DFT results

1. bixbyite In2O3 [Ia-3], Zn on In's site, on the 24d site with 6 O neighbours at a mean 2.19 Å, with the pure elements as reservoirs: rev-vdW-DF2 with HSE06 band edges (remark: not checked against measurements) E_form (EF at midgap) 2.33 eV, most stable charge state with the Fermi level at midgap 0.00 e
2. ZrO2 [Pca21], Gd on Zr's site, with the pure elements as reservoirs: r2SCAN with HSE06 band edges (remark: the guest's 4f shell is frozen; not checked against measurements) E_form (EF at midgap) 0.98 eV, most stable charge state with the Fermi level at midgap -1 e